Simulation summary

crystal & space group & system & theory & remark & top zone-centre optical mode [cm⁻¹] \\
\hline
CsPSSe2 & Immm & +0.8% uniaxial strain along [100] & r2SCAN & without LO-TO splitting & 517 \\
trigonal Ba3P2O2S6 & #164 & - & PBEsol & without LO-TO splitting & 1048 \\
half-Heusler ScPtSb & #216 & -2% equibiaxial strain in (110) & r2SCAN & without LO-TO splitting & 248 \\
hexagonal SrHSI & #186 & - & PET-OMat-S (machine-learned potential) & without LO-TO splitting & 2625 \\
rhombohedral TiSnPtS6 & #146 & at a pressure of 4 GPa & r²SCAN+D3(BJ) & without LO-TO splitting & 347 \\
tetragonal ZrIr2Zn & #123 & - & SevenNet-0 (machine-learned potential) & without LO-TO splitting & 185 \\
hexagonal HfCoP & #187 & - & MACE-MPA-0 (machine-learned potential) & without LO-TO splitting & 369 \\
SrPt3Al2 & P6/mmm & - & PBEsol & without LO-TO splitting & 376 \\
tetragonal Ba2MgS2Cl2 & #139 & - & PBEsol & without LO-TO splitting & 389 \\
tetragonal Sr4ZnIn & #123 & uniaxially strained by +2.4% along [001], zero transverse strain & SevenNet-0 (machine-learned potential) & without LO-TO splitting & 106 \\
rhombohedral Lu2RuNi3 & #166 & - & PBEsol & without LO-TO splitting & 296 \\
HfRuIrAl & F-43m & on the lattice of TiRuIrAl & r2SCAN & without LO-TO splitting & 337 \\